Computed values

We ran r2SCAN on LuBiAl₂O₆ (space group P4/mmm) and found that its V/N is 10.2 Å³/atom.
When TaW2MoSe8 (space group Imm2) is calculated with GFN1-xTB (tight binding), the N(E) within ~0.4 eV of EF is 0.487 states/eV per atom.
We ran rev-vdW-DF2 on Mo₂V₂STe₇ (space group P3m1) (uniaxial strain ε = -0.5% along [0001]) and found that its V/N is 24.1 Å³/atom.
We ran r2SCAN on AgCrRh₂ (space group P4/mmm) (in the unit cell of MgCrRh₂) and found that its N(E) within ~0.2 eV of EF is 0.850 states/eV per atom, its average Fermi velocity is 3.137 10⁵ m/s, its spin polarisation near the Fermi level is 20.23 % and its maximum spin magnetic moment on a single atom is 2.518 Bohr magnetons.
Experimentally, unstrained CrS (monoclinic, C2/c) has an ordered moment of 3.4 μB (for Cr, neutron diffraction). We ran WC on CrS (space group P63/mmc) (+2.4% biaxial strain in the (0001) plane, other dimensions held) and found that its N(E) within ~0.2 eV of EF is 0.722 states/eV per atom, its average Fermi velocity is 3.059 10⁵ m/s and its maximum spin magnetic moment on a single atom is 2.532 Bohr magnetons.
We ran SCAN on Cs2Rb2Mg4Sb3As (space group I4mm) (on the lattice of Cs2K2Mg4Sb3As) and found that its mh* (harmonic average over directions) is 0.542 m_0.
We ran r2SCAN on Hf₂Ir₂Co₂InGa (space group P4̄m2) (ordering with P4̄m2 symmetry, 100% of pairs unlike) and found that its magnetization M is 0.25 Bohr magnetons per atom.
When BaSc₄Ga₅ (space group P4/mmm) is calculated with HSE06, the computed band gap Eg is 0.00 eV.
We ran vdW-DF3-opt1 on Y3CuAg2Al3 (space group P-62m) (remark: doubtful: it includes the strain energy of another functional's geometry) and found that its formation energy from the elements is -0.50 eV/atom.
We ran HSE06 on TaMo₂B₂ (space group P4/mbm) (+2.4% biaxial strain in (001), no Poisson relaxation) and found that its computed band gap Eg is 0.00 eV.
We ran r2SCAN on Ca₃CdS₄ (space group Pmmm) and found that its median optical transition energy E_med is 6.396 eV.
We ran GAM on LiNbRuPb (space group F4̄3m) (remark: doubtful) and found that its static εr is 47.5.